First-principles data

We ran LDA on r²SCAN+rVV10 geometries on a polar Pca2_1 Hf0.5Zr0.5O2(001) slab between two IrAl(110) electrodes held at the same potential (8 cation planes thick, ordered alloy, CsCl-type IrAl strained to fit the film, abrupt single-domain model, polarization counted from cubic fluorite, polarized from bottom to top, with one O moved from the film's outermost layer into the electrode at the bottom interface, one per 79 Å², neutral cell) (remark: not checked against measurements; an unfinished lab check has two electrodes in the wrong order) and found that its film-to-electrode O transfer energy ΔE is 2.60 eV.
We ran PBEsol on r²SCAN+rVV10 geometries on ferroelectric orthorhombic (Pca2_1) Hf0.5Zr0.5O2(001) sandwiched between short-circuited Co-terminated CoSi2(001) electrodes (8 cation planes thick, ordered alloy, fluorite-type CoSi2 strained to fit the film, abrupt single-domain model, polarization counted from cubic fluorite, polarized from bottom to top, with one O moved from the film's outermost layer into the electrode at the top interface, one per 53 Å², neutral cell) (remark: not checked against measurements; the electrode is strained by up to 5.1%; an unfinished lab check has two electrodes in the wrong order) and found that its film-to-electrode O transfer energy ΔE is 3.31 eV.
When (001)-oriented polar orthorhombic Hf0.5Zr0.5O2 (space group Pca2_1) between short-circuited (110)-oriented platinum electrodes (8 cation planes thick, ordered alloy, fcc Pt strained to fit the film, abrupt single-domain model, polarization counted from cubic fluorite, polarized from bottom to top, with one O moved from the film's outermost layer into the electrode at the bottom interface, one per 79 Å², neutral cell) is calculated with RPBE on r²SCAN+rVV10 geometries (remark: not checked against measurements; the electrode is strained by up to 5.7%; an electrode reconstructed; the defect is spread over several sites; an unfinished lab check has two electrodes in the wrong order), the film-to-electrode O transfer energy ΔE is 2.47 eV.